YInF6 (P4/mmm), +0.75% biaxial strain in the (110) plane
functional: r2SCAN+SOC
remark: doubtful
orientationally averaged effective hole mass (harmonic average): 3.588 m₀

NiCu2Zn (P4/mmm), uniaxial strain ∥ [110]: -0.8%
functional: CHGNet 0.3.0 (machine-learned potential)
strain energy: 0.301 meV atom⁻¹
uniaxial stress σ (positive in tension): -1.071 GPa